When Pd$_{4}$CdSc (F$\bar{4}$3m) is calculated with MACE-MPA-0 (machine-learned potential), the minimum optical phonon frequency ω$_{min}$ at the Γ point (imaginary modes negative) is -53.24 cm⁻¹.
We ran HSE06 hybrid DFT on Sn$_{2}$ZrTiAs$_{2}$ (P4mm) (using the TiZrSn$_{2}$Sb$_{2}$ cell parameters) and found that its minimum optical phonon frequency ω$_{min}$ at the Γ point (imaginary modes negative) is -54.56 cm⁻¹.
We ran PET-OMAD-S (machine-learned potential) on TiWNbC$_{3}$ (Cm) and found that its minimum optical phonon frequency ω$_{min}$ at the Γ point (imaginary modes negative) is 180.9 cm⁻¹.
We ran MACE-MPA-0 (machine-learned potential) on Al$_{3}$CoIr$_{2}$Ti$_{3}$ (P$\bar{6}$2m) and found that its minimum optical phonon frequency ω$_{min}$ at the Γ point (imaginary modes negative) is 68.38 cm⁻¹.
We ran DFT (PBEsol) on RbHS (P2$_{1}$/m) (using the CsHS cell parameters) and found that its minimum optical phonon frequency ω$_{min}$ at the Γ point (imaginary modes negative) is 35.36 cm⁻¹, its mean clamped-ion dielectric constant is 2.708 and its directionally averaged long-wavelength refractive index is 1.646.
When BiSnHgP (I2$_{1}$2$_{1}$2$_{1}$) (using the HgSnBiAs cell parameters) is calculated with r2SCAN meta-GGA, the minimum optical phonon frequency ω$_{min}$ at the Γ point (imaginary modes negative) is 14.31 cm⁻¹.
When In$_{2}$Ga$_{5}$P$_{3}$Bi$_{4}$ (R3m) is calculated with PET-OMat-S (machine-learned potential), the minimum optical phonon frequency ω$_{min}$ at the Γ point (imaginary modes negative) is 19.91 cm⁻¹.
When Cd$_{4}$HgSTe$_{4}$ (R3m) is calculated with DFT (PBEsol), the minimum optical phonon frequency ω$_{min}$ at the Γ point (imaginary modes negative) is 17.94 cm⁻¹.
We ran HSE06 hybrid DFT on SnCuZr (P6$_{3}$mc) and found that its minimum optical phonon frequency ω$_{min}$ at the Γ point (imaginary modes negative) is 81.55 cm⁻¹.
We ran HSE06 hybrid DFT on ScCo2Pb (Fm-3m) (remark: doubtful) and found that its minimum optical phonon frequency ω$_{min}$ at the Γ point (imaginary modes negative) is 140.9 cm⁻¹.
We ran DFT (PBEsol) on A15 V$_{3}$Si (Pm$\bar{3}$n) (-3% [110] uniaxial strain) and found that its minimum optical phonon frequency ω$_{min}$ at the Γ point (imaginary modes negative) is 152.5 cm⁻¹.
We ran DFT (PBEsol) on Ba2HgO3 (R-3m) and found that its minimum optical phonon frequency ω$_{min}$ at the Γ point (imaginary modes negative) is 48.51 cm⁻¹, its mean clamped-ion dielectric constant is 4.085, its lattice thermal conductivity at 300 K, averaged over x, y and z is 2.109 W/mK, its lattice thermal conductivity κ$_{⊥}$ (normal to c) at 300 K is 1.845 W/mK, its lattice thermal conductivity κ$_{L}$ along c at 300 K is 2.636 W/mK and its average κ$_{L}$ at 300 K (isotopically pure) is 2.113 W/mK.
When Sn$_{2}$TiZr$_{5}$ (I4/mmm) is calculated with HSE06 hybrid DFT, the minimum optical phonon frequency ω$_{min}$ at the Γ point (imaginary modes negative) is 23.20 cm⁻¹.
We ran DFT (PBEsol) on ZrYGe (P4/nmm) and found that its minimum optical phonon frequency ω$_{min}$ at the Γ point (imaginary modes negative) is 97.71 cm⁻¹.
When AlIn$_{3}$As$_{4}$ (R3m) (+0.8% [11$\bar{2}$0] uniaxial strain) is calculated with DFT (PBEsol), the minimum optical phonon frequency ω$_{min}$ at the Γ point (imaginary modes negative) is 35.47 cm⁻¹.
We ran r2SCAN meta-GGA on Cu$_{2}$NiFe (I$\bar{4}$m2) and found that its minimum optical phonon frequency ω$_{min}$ at the Γ point (imaginary modes negative) is 182.2 cm⁻¹.
When RhAu$_{2}$CsCl$_{6}$ (R$\bar{3}$) is calculated with DFT (PBEsol), the minimum optical phonon frequency ω$_{min}$ at the Γ point (imaginary modes negative) is 33.77 cm⁻¹.
When Sc$_{2}$S$_{3}$ (R$\bar{3}$) (1.5 GPa) is calculated with DFT (PBEsol), the minimum optical phonon frequency ω$_{min}$ at the Γ point (imaginary modes negative) is 123.8 cm⁻¹, the mean clamped-ion dielectric constant is 8.429, the directionally averaged long-wavelength refractive index is 2.903 and the extraordinary minus ordinary refractive index is -0.127.
We ran MACE-MPA-0 (machine-learned potential) on GaY$_{4}$Si$_{3}$ (Cm) and found that its minimum optical phonon frequency ω$_{min}$ at the Γ point (imaginary modes negative) is 101.4 cm⁻¹.
When Ga$_{2}$In$_{2}$BAs$_{5}$ (I$\bar{4}$m2) is calculated with DFT (PBEsol), the minimum optical phonon frequency ω$_{min}$ at the Γ point (imaginary modes negative) is 43.24 cm⁻¹.
When SnInAuPt$_{3}$ (P3m1) is calculated with SevenNet-l3i5 (machine-learned potential), the minimum optical phonon frequency ω$_{min}$ at the Γ point (imaginary modes negative) is 41.65 cm⁻¹.
We ran r2SCAN meta-GGA on In$_{5}$As$_{2}$Sb$_{3}$ (R3m) and found that its minimum optical phonon frequency ω$_{min}$ at the Γ point (imaginary modes negative) is 27.05 cm⁻¹.
When Ta3ZrW2 (P4/mmm) (+3% uniaxial strain along [001], other dimensions held) is calculated with HSE06 hybrid DFT, the minimum optical phonon frequency ω$_{min}$ at the Γ point (imaginary modes negative) is 43.45 cm⁻¹.
We ran PET-OMat-S (machine-learned potential) on Al$_{2}$AsSb (C222) and found that its minimum optical phonon frequency ω$_{min}$ at the Γ point (imaginary modes negative) is 70.76 cm⁻¹, its lattice thermal conductivity at 300 K, averaged over x, y and z is 28.18 W/mK and its average κ$_{L}$ at 300 K (isotopically pure) is 28.60 W/mK.